First-principles data

When Y8Pd2Pt in C2/m is calculated with DFT-r2SCAN, the average partial charge on yttrium by Bader partitioning is 1.15 e, the average partial charge on palladium by Bader partitioning is -2.93 e and the average partial charge on platinum by Bader partitioning is -3.35 e.
We ran DFT-r2SCAN on AlPO4 in I-4 and found that its average partial charge on aluminum by Bader partitioning is 2.60 e, its average partial charge on phosphorus by Bader partitioning is 3.95 e and its average partial charge on oxygen by Bader partitioning is -1.64 e.
We ran DFT-r2SCAN on BiAl2BO6 in C2/c and found that its average partial charge on bismuth by Bader partitioning is 2.07 e, its average partial charge on aluminum by Bader partitioning is 2.57 e, its average partial charge on boron by Bader partitioning is 2.45 e and its average partial charge on oxygen by Bader partitioning is -1.61 e.
We ran DFT-r2SCAN on YSc2GaC in P4/mmm and found that its average partial charge on yttrium by Bader partitioning is 1.63 e, its average partial charge on scandium by Bader partitioning is 1.54 e, its average partial charge on gallium by Bader partitioning is -2.31 e and its average partial charge on carbon by Bader partitioning is -2.39 e.
We ran DFT-r2SCAN on NiRh3Pt12 in P4/mmm and found that its average partial charge on nickel by Bader partitioning is 0.54 e, its average partial charge on rhodium by Bader partitioning is 0.29 e and its average partial charge on platinum by Bader partitioning is -0.12 e.
When Sc4ZrCo5 in P4/mmm is calculated with DFT-r2SCAN, the average partial charge on scandium by Bader partitioning is 1.43 e, the average partial charge on zirconium by Bader partitioning is 1.35 e and the average partial charge on cobalt by Bader partitioning is -1.42 e.
We ran DFT-r2SCAN on MgRu4Sn6 in I-42m and found that its average partial charge on magnesium by Bader partitioning is 1.55 e, its average partial charge on ruthenium by Bader partitioning is -0.86 e and its average partial charge on tin by Bader partitioning is 0.32 e.
When TlAg2NiF8 in P2/m is calculated with r2SCAN+U, the average partial charge on thallium by Bader partitioning is 1.91 e, the average partial charge on silver by Bader partitioning is 1.07 e, the average partial charge on nickel by Bader partitioning is 1.52 e and the average partial charge on fluorine by Bader partitioning is -0.70 e.
We ran r2SCAN+rVV10 on FrYbCuS3 in Cmcm and found that its average partial charge on francium by Bader partitioning is 0.83 e, its average partial charge on ytterbium by Bader partitioning is 1.81 e, its average partial charge on copper by Bader partitioning is 0.60 e and its average partial charge on sulfur by Bader partitioning is -1.08 e.
We ran DFT-r2SCAN on Ca2YZn9 in R-3m and found that its average partial charge on calcium by Bader partitioning is 1.30 e, its average partial charge on yttrium by Bader partitioning is 1.62 e and its average partial charge on zinc by Bader partitioning is -0.47 e.
When Li2PaSnCl8 in P-1 is calculated with r2SCAN+rVV10, the average partial charge on lithium by Bader partitioning is 0.90 e, the average partial charge on protactinium by Bader partitioning is 2.49 e, the average partial charge on tin by Bader partitioning is 1.38 e and the average partial charge on chlorine by Bader partitioning is -0.71 e.
We ran DFT-r2SCAN on SrCuSeF in P4/nmm and found that its average partial charge on strontium by Bader partitioning is 1.62 e, its average partial charge on copper by Bader partitioning is 0.34 e, its average partial charge on selenium by Bader partitioning is -1.09 e and its average partial charge on fluorine by Bader partitioning is -0.86 e.